Q: What does r2SCAN+rVV10 give for the etch step *Ga + *NH2 + HF(g) + NH3(g) → *Ga-F + NH3(g) + NH3(g) (HF turning NH2 into NH3, with NH3 as the proton's relay) on GaN(0001) (0.75 ML NH2 + 0.25 ML NH3, occupying all Ga top sites) (1.05 nm² surface cell) (remark: the polar slab has an unscreened field)?
A: The zero-point correction to the activation barrier (from an intermediate) is 0.01 eV, the ZPVE correction to the saddle-point energy relative to isolated reactants is 0.24 eV, the ZPE correction to ΔE_coads of both molecules before reaction is 0.17 eV and the ZPVE correction to ΔE_rxn (separated products relative to separated reactants) is 0.01 eV.

Q: What does r2SCAN+rVV10 give for the etch step CHF3(g) → CHF2 (on 1 O and 1 Ti) + F (on 1 Ti) (CHF3 breaking its C-F bond) on pristine TiO2-terminated (001) facet of SrTiO3 in its tetragonal phase (1.21 nm² surface cell)?
A: The ZPVE correction to the activation barrier from the adsorbed state is -0.06 eV, the ZPVE correction to the saddle-point energy relative to isolated reactants is -0.03 eV, the ZPE correction to the adsorption energy before reaction is 0.03 eV and the ZPVE correction to ΔE_rxn (product relative to separated reactants) is 0.02 eV.

Q: What does r2SCAN+rVV10 give for the reaction O-MoCl4* + H2O2 → O-MoCl3(OOH)* + HCl (co-reactant's ligand exchange; following O-H* + MoCl5 → O-MoCl4* + HCl; the grafted Mo is bonded to one O of the surface) on α-cristobalite SiO2(101) with single silanols (one OH per surface Si) at 4.9 per nm² (1.63 nm² surface cell) (remark: the saddle may be that of another motion)?
A: The difference in zero-point energy between the transition state and the adsorbed state is -0.14 eV and the ΔE_ZPE of the TS with respect to the separated reactants is -0.04 eV.

Q: What does r2SCAN+rVV10 give for the reaction O-H* + Ta(NMe2)5 → O-Ta(NMe2)4* + HNMe2 (first ligand exchange) on hydroxylated m-HfO2(-111) surface bearing 2.3 terminal and 2.3 bridging OH plus 2.3 H2O per nm² (1.31 nm² surface cell)?
A: The difference in zero-point energy between the transition state and the adsorbed state is -0.07 eV, the ΔE_ZPE of the TS with respect to the separated reactants is -0.07 eV, the ZPE correction to the adsorption energy of the unreacted adsorbed state is 0.00 eV and the ZPE(separated products) − ZPE(separated reactants) is 0.01 eV.

Task: estimate the r2SCAN+rVV10 result for the etch step *TaF3 + *F → TaF4(g) (the Ta is an adatom, and takes F from the terrace) on F-covered Ta(110) (3.3 F atoms per nm² on the terrace) (1.23 nm² surface cell).
Answer: ΔE_ZPE for the forward barrier, taken from the beginning of the path -0.02 eV

Q: What does r2SCAN+rVV10 give for the etch step HF(g) → F (on 1 Ga) + H (on 1 Sb) (HF splitting its H-F bond, starting over Ga and Sb) on bare GaSb(110) slab (1.58 nm² surface cell)?
A: The change in zero-point energy from the adsorbed reactant to the transition state is -0.14 eV, the ΔE_ZPE of the transition state vs. separated reactants is -0.10 eV, the zero-point energy correction to the adsorption energy prior to reaction is 0.04 eV and the ZPE correction to ΔE_rxn (product relative to separated reactants) is -0.03 eV.

Q: What does r2SCAN+rVV10 give for the reaction N-H* + Al(NMe2)3 → N-Al(NMe2)2* + HNMe2 (first ligand exchange) on β-Si3N4(0001) (NH2: 6.0/nm², NH: 6.0/nm²) (1.50 nm² supercell)?
A: The ZPE(TS) − ZPE(adsorbed reactants) is -0.10 eV, the change in zero-point energy from the separated reactants to the transition state is -0.06 eV, the ZPE correction to the pre-reaction adsorption energy is 0.03 eV and the ZPE contribution to ΔE_rxn (separated products relative to separated reactants) is -0.01 eV.

Task: estimate the r2SCAN+rVV10 result for the etch step (*Ge)2(*GeI)GeI + HI(g) → (*Ge)(*GeI)GeI2 + *GeH (HI breaking the Ge-Ge back bond) on (100) germanium with a 2×1 dimer reconstruction and every dimer atom singly I-terminated (1.28 nm² surface cell).
Answer: change in zero-point energy from the adsorbed reactant to the transition state -0.06 eV, ΔE_ZPE of the transition state vs. separated reactants -0.06 eV, zero-point energy correction to the adsorption energy prior to reaction 0.01 eV and ZPE correction to ΔE_rxn (product relative to separated reactants) 0.06 eV

Q: What does r2SCAN+rVV10 give for the reaction O-H* + Ta(NMe2)5 → O-Ta(NMe2)4* + HNMe2 (first ligand exchange) on Si(100)-2×1 surface with one OH and one H per dimer and all OH groups aligned on one side of the row (1.18 nm² supercell)?
A: The ZPE(TS) − ZPE(adsorbed reactants) is -0.04 eV, the change in zero-point energy from the separated reactants to the transition state is -0.04 eV, the ZPE correction to the pre-reaction adsorption energy is 0.01 eV and the ZPE contribution to ΔE_rxn (separated products relative to separated reactants) is 0.01 eV.

Q: What does r2SCAN+rVV10 give for the reaction SiH4(g) + NH2* → NH(SiH3)* + H2(g) (exchange with a surface group; the two bonds swap partners) at a surface Al atom on otherwise adsorbate-free AlN(10-10) surface (N-H at a neighbouring site, 1.23 nm² periodic surface cell) (remark: other bonds change too)?
A: The difference in zero-point energy between the transition state and the adsorbed state is -0.18 eV, the ΔE_ZPE of the TS with respect to the separated reactants is -0.04 eV and the ZPE(separated products) − ZPE(separated reactants) is -0.12 eV.

Task: estimate the r2SCAN+rVV10 result for the etch step *Zn + *OH + HF(g) → *Zn-F + H2O(g) (HF turning OH into H2O, with its F going to Zn) on amorphous InGaZnO4 (6.9 OH/nm²) (1.16 nm² surface cell) (remark: one patch of a glass that a learned potential made; the saddle covers only part of the step; the surface is metastable, as it has a lower form).
Answer: ZPVE correction to the activation barrier from the adsorbed state -0.01 eV and ZPVE correction to the saddle-point energy relative to isolated reactants 0.03 eV

Q: What does r2SCAN+rVV10 give for the reaction O-H* + HfCl4 → O-HfCl3* + HCl (first ligand exchange) on chlorinated α-Al2O3(0001), with 5.1 terminal Cl and 5.1 bridging OH per nm² (1.37 nm² cell)?
A: The ZPE(TS) − ZPE(adsorbed reactants) is -0.12 eV, the change in zero-point energy from the separated reactants to the transition state is -0.10 eV, the ZPE correction to the pre-reaction adsorption energy is 0.02 eV and the ZPE contribution to ΔE_rxn (separated products relative to separated reactants) is -0.14 eV.

Q: What does r2SCAN+rVV10 give for the reaction SiH3* → SiH2* + H* (further dissociation; following SiH3(NiPr2) → SiH3* + NiPr2*; the grafted Si is bonded to no atom of the surface) on adsorbate-free TiN(100) (1.16 nm² surface cell)?
A: The ΔE_ZPE of activation is -0.08 eV and the zero-point vibrational energy (ZPVE) correction to the reaction energy is -0.03 eV.

Q: What does r2SCAN+rVV10 give for the etch step *Ga + *AsH2 + HF(g) → *Ga-F + AsH3(g) (HF turning AsH2 into AsH3; once the site has reacted with 2 HF) on bare GaAs(110) slab (1.35 nm² surface cell)?
A: The change in zero-point energy from the adsorbed reactant to the transition state is -0.09 eV, the ΔE_ZPE of the transition state vs. separated reactants is -0.04 eV, the zero-point energy correction to the adsorption energy prior to reaction is 0.06 eV and the ΔE_ZPE (separated reactants → separated products) is -0.03 eV.